DFT results

## U4CoGa12 [Im-3m, cubic]
r2SCAN results
density: 9.82 g/cm³
energy above competing phases: -22 meV/atom
cohesive energy: 3.98 eV/atom
states at Fermi level: 0.26 per eV per atom

## IrGe [P63mc]
r2SCAN results
density: 13.92 g/cm³
energy above competing phases: 13 meV/atom
cohesive energy: 5.82 eV/atom
states at Fermi level: 0.36 per eV per atom

## GdMg4Ag5 [P4/m, tetragonal]
r2SCAN results
density: 6.80 g/cm³
energy above competing phases: 43 meV/atom
cohesive energy: 2.71 eV/atom
states at Fermi level: 0.38 per eV per atom

## RbNaMn2N4 [R3, rhombohedral]
r2SCAN results
density: 3.86 g/cm³
energy above competing phases: 130 meV/atom
cohesive energy: 3.69 eV/atom
states at Fermi level: 0.32 per eV per atom